First-principles data

Q: What does RPBE ΔSCF on r²SCAN+rVV10 geometries give for a surface Ti atom (bonded to 6 N, and to N of the adsorbate; 0.8 Å below the adsorbate-free surface's top heavy atom) beside adsorbed atomic N on NH/TiN(111) (1 ML, bulk-continuation N sites) (1.08 nm⁻² coverage) (remark: its lab check passed, but had no case like this; an idealized termination; a bond of the surface opens)?
A: The core-level Ti 2p3/2 binding-energy shift (relative to the substrate's own line) is 0.15 eV.

Q: What does PBEsol ΔSCF on r²SCAN+rVV10 geometries give for a surface Ti atom (bonded to H and 8 Si, and to C of the adsorbate; level with the adsorbate-free surface's top heavy atom; one of 2 alike) beside intact adsorbed Ti(OiPr)4 on bare C54-TiSi2(001) (coverage 0.64 per nm²) (remark: its lab check passed, but had no case like this; the thin slab distorts; the surface is metastable, as it has a lower form)?
A: The core-level Ti 2p3/2 binding-energy shift (relative to the substrate's own line) is 0.42 eV.

Task: estimate the HSE06 ΔSCF on r²SCAN+rVV10 geometries result for a surface Ti atom (bonded to 4 O, and to 2 F of the adsorbate; 1.6 Å below the adsorbate-free surface's top heavy atom) beside reacted NF3 (split into NO (with O from the slab, with no bond to the surface) and 3 × F (on Ti)) on OH-terminated anatase TiO2(001) (4.7 terminal OH nm⁻²) (0.78 nm⁻² coverage) (remark: its lab check passed, but had no case like this; the real surface's full reconstruction is left out; other products may be lower; less sure for a transition metal in a compound).
Answer: core-level Ti 2p3/2 binding-energy shift (relative to the substrate's own line) 0.12 eV

Q: What does RPBE ΔSCF on r²SCAN+rVV10 geometries give for a Ti atom (bonded to 4 F, and to O of the surface) of intact adsorbed TiF4 on Ru(0001) with a quarter monolayer of atomic oxygen adsorbed at hcp hollows in a (2×2) arrangement (0.99 nm⁻² coverage) (remark: not checked against measurements; a bond of the surface opens; less sure for a transition metal in a compound)?
A: The core-level Ti 2p3/2 binding-energy shift (relative to Ti bonded to 4 F in gaseous TiF4, after adding the adsorbate-free surface's work function) is -5.46 eV.